{"compound": "Tl3CdNp2O9", "space_group": "P-3m1", "method": "r²SCAN+U", "first-neighbor distance r(Np–O) [Å]": 2.00, "first-neighbor distance r(Cd–O) [Å]": 2.28, "first-neighbor distance r(Tl–O) [Å]": 2.94}
{"compound": "ScSe8Zr4", "space_group": "R-3m", "method": "DFT (r2SCAN)", "⟨q_Bader⟩(Sc) [e]": 1.73, "⟨q_Bader⟩(Zr) [e]": 1.89, "⟨q_Bader⟩(Se) [e]": -1.16}